PBEsol predicts that N on Ge's site next to interstitial O in diamond-cubic Ge (Fd-3m) (at the measured lattice, charge +1, Cs symmetry) has an average O–Ge bond length (2 bonds of the defect O, 64-site supercell, single k-point) of 1.784 Å and an average N–Ge bond length (2 bonds of the defect N, 64-site supercell, single k-point) of 2.043 Å. r²SCAN with half a core hole gives an O atom (neighbours In at 2.13 Å (which has 5 O), In at 2.29 Å (5 O), In at 2.32 Å (6 O), In at 2.33 Å (5 O); 2.4 Å from the defect) at an O vacancy (charge 0; the missing O was bonded to 3 In; nearest metals In at 1.9 Å, In at 1.9 Å, In at 2.5 Å, In at 3.0 Å and Ga at 3.4 Å) in In-Ga-Zn oxide (amorphous, 3:2:1 metal atomic ratio) (remark: such values missed their lab check; a learned potential made the glass) an O K-edge NEXAFS onset shift referenced to the same atom without the defect of -0.42 eV and a shift in the center of gravity of the O K-edge absorption relative to the same atom without the defect of -0.53 eV. DD-PBE0 on HSE06 geometries predicts that Al_Ge in α-quartz GeO2 (charge +1, spin 1, about C2 symmetry, nucleus: O with 1 Al at 1.68 Å and 1 Ge at 1.72 Å, 2.72 Å from the atom with the most spin, mean of 2 alike) has an isotropic ¹⁷O HFCC of -3.59 MHz, a ¹⁷O dipolar hyperfine coupling T (A∥ = a_iso + 2T) of -2.57 MHz, a ¹⁷O C_Q of -5.57 MHz and a site spin magnetisation (Voronoi-cell integration) of 0.047 electrons. r²SCAN-D4//ωB97X-D3(BJ) predicts that the gas-phase dissociation Pt(C2Me2)(CO)2 → Pt(CO)2 + MeC≡CMe (C2Me2: 2-butyne) (remark: not checked against measurements) has a dissociation energy at 0 K of 1.46 eV.